Calculated properties

free-standing SnO2(110) thin film (rutile, P42/mnm, 4 cation layers), 2 by 1 cell, each surface having taken up 1 NH3 for every 43 Å² by r²SCAN+rVV10 (remark: not checked against measurements) -> average bond length d_avg in cation layer 1 from the surface (mean of both sides of the slab) 2.065 Å, average bond length d_avg in cation layer 2 from the surface (mean of both sides of the slab) 2.062 Å
Si (Fd-3m), struck Si lattice atom, PKA coordinated by 4 Si, 144-atom supercell, 0 K, recoil direction [-1 -0.52 -0.09], 43° from the direction to a bonded neighbor, impact parameter 1.2 Å with the Si atom 3.7 Å ahead, single trajectory, PKA energy 35.7 eV by r²SCAN molecular dynamics (remark: from the last frame, without relaxing) -> number of silicon vacancies remaining 1, final count of defect atoms (interstitials + shifted atoms + antisites) 2, number of same-species replacements 1, final PKA displacement 4.5 Å
(101) surface of α-cristobalite SiO2 with a single-silanol density of 4.9 nm⁻², Hf atom (in C12H15HfS; bonded to 10 C and S, and to O of the surface) of the adsorbed product of the step O-Hf(MeCp)2(OMe)* + H2S → O-Hf(MeCp)2(SH)* + MeOH (earlier: Hf(MeCp)2Me(OMe) binds at O-H and loses Me as CH4), at a coverage of 0.61/nm² by r²SCAN on r²SCAN+rVV10 geometries (remark: the product may have lower forms) -> Q_Bader of Hf (ground state) 2.21 e, q_Bader(Hf) with the core hole (hole charge included) 2.11 e, Bader electrons gained by the adsorbate upon core-hole creation (overestimates the charge transfer) 0.18
amorphous Ga2O3, Ga atom (neighbours O at 1.83, 1.91, 1.97, 1.98 and 1.98 Å; nearest metal Ga at 2.72 Å; 4.62 Å from the defect) at an O vacancy (charge +1; the missing O was bonded to 3 Ga; nearest metals Ga at 1.7 Å, Ga at 2.1 Å, Ga at 2.4 Å, Ga at 2.6 Å and Ga at 3.3 Å) by r2SCAN meta-GGA (remark: not checked against measurements; a learned potential made the glass; this method's Ga and In couplings were 30 to 70% too small in two measured radicals; the isotropic part lacks core polarization; this form is never the stable one in HSE06) -> ⁶⁹Ga isotropic HFC constant 42.8 MHz, principal ⁶⁹Ga hyperfine coupling constant of smallest magnitude 40.6 MHz, principal value of A(⁶⁹Ga) with the second-largest magnitude 41.0 MHz, principal value of A(⁶⁹Ga) with the largest magnitude 46.8 MHz
rock salt Al0.67Sc0.33N with Ga on 33.3% of the cation sites, stress-free, one quasi-random Sc16Al16Ga16N48 cell by GGA-PBEsol (remark: the same calculation in r2SCAN+rVV10 missed its lab check) -> total energy difference with respect to the wurtzite phase 187.9 meV per formula unit
amorphous indium gallium zinc oxide with an atomic ratio of In:Ga:Zn = 2:1:1, O atom (neighbours Ga at 1.87 Å (which has 5 O), In at 2.21 Å (6 O), In at 2.24 Å (6 O), Zn at 2.26 Å (4 O)), no defects, quench #3, broadening = 1 eV, energy calibrated to expt. ZnO peak by r²SCAN with half a core hole (remark: such values missed their lab check; a learned potential made the glass) -> O K-edge absorption onset at a cross section of 0.25 Mb 531.74 eV, O K-edge XAS intensity-weighted average energy (IWAE, 528–548 eV) 538.70 eV, 1st peak energy in O K-XANES (of 3 peaks) 534.2 eV, photon energy of O K-edge absorption peak 2 of 3 539.8 eV, O K-edge XAS peak energy E_peak (3rd of 3) 547.0 eV
gas-phase reaction Mo(CO)5 + Si(OH)(OSiH3)3 → MoH(OSi(OSiH3)3)(CO)5, second reactant: a molecular model of a lone silanol; surface modeled: silica by PW6B95-D3(BJ)//ωB97X-D3(BJ) (remark: not checked against measurements; the product's new H bridges the metal and a ligand's carbon) -> enthalpy change from reactants to products at 298 K 15.6 kJ mol⁻¹
V + Y system (two neutral atoms in free space), pair potential normalized to the Coulomb repulsion of the bare nuclei, lowest electronic state obtained by scalar-relativistic r²SCAN (remark: not checked against measurements) -> screening function Φ(R = 0.25 Å) 0.181, screening function Φ(R = 0.3 Å) 0.144, screening function Φ(R = 0.35 Å) 0.114, screening function Φ(R = 0.4 Å) 0.0896, screening function Φ(R = 0.45 Å) 0.0720, screening function Φ(R = 0.5 Å) 0.0588
hydroxylated ZrO2(-111) in the monoclinic phase, with 4.5 bridging OH/nm², reaction O-H* + Mo(MeCp)(CO)2(NO) → O-Mo(CO)2(NO)* + MeCpH (Mo(MeCp)(CO)2(NO) = dicarbonyl(methylcyclopentadienyl)(nitrosyl)molybdenum), 10 Pa gas pressure, 1.33 nm² cell by transition-state theory on rev-vdW-DF2//r²SCAN+rVV10 (remark: this method missed its lab check on sticking probabilities; with estimated vibrations) -> log10 of the site-normalized net reaction rate in s⁻¹ at 150 °C, with competing channels neglected -3.9, log10 of the site-normalized net reaction rate in s⁻¹ at 250 °C, with competing channels neglected -3.5, log10 of the site-normalized net reaction rate in s⁻¹ at 350 °C, with competing channels neglected -3.2, log10 of the site-normalized net reaction rate in s⁻¹ at 450 °C, with competing channels neglected -3.0
WO3 (P21/c), C_O, 4e Wyckoff site, 2 W neighbours, mean distance 1.97 Å by r2SCAN meta-GGA -> shortest C–O bond length, q = +6 1.28 Å, Δr(C) from the lattice site, q = +6 2.54 Å, shortest C–O bond length, q = +5 1.28 Å, Δr(C) from the lattice site, q = +5 2.55 Å
the reaction Ru(EtCp)* → Ru(cyclo[C(CH2CH3)CCHCHCH])* + H* on Ru(10-15) by rev-vdW-DF2 (remark: this method missed its lab check; the barrier may be far too high, as the path may not begin at the reactant's lowest pose) -> activation energy (Ea) relative to the adsorbed reactant state 1.07 eV
Si-Si scission by HF2⁻(aq) (Si model cluster: SiH2(OH)-SiH2OH), extra explicit waters: 3, etchant: 1 M, mechanism: associative by PBE0-D3(BJ)/SMD//B3LYP-D4 (remark: this method missed its lab check) -> G(reactant complex) − G(separated reactants) at 25 °C 8.0 kJ mol⁻¹, free energy of TS1 with respect to the isolated reactants at 25 °C (Si–F formation with 2 H transfers) 44.0 kJ mol⁻¹, ΔG(INT1, adduct) at 25 °C relative to separated reactants 28.3 kJ mol⁻¹, G(TS2) − G(separated reactants) for the Si–Si bond-breaking step at 25 °C 68.6 kJ mol⁻¹, Gibbs free energy of the second intermediate (bond cleaved, new group on the central atom) relative to the separated reactants at 25 °C 56.1 kJ mol⁻¹, Gibbs free energy change from the separated reactants to the product complex at 25 °C -104.1 kJ mol⁻¹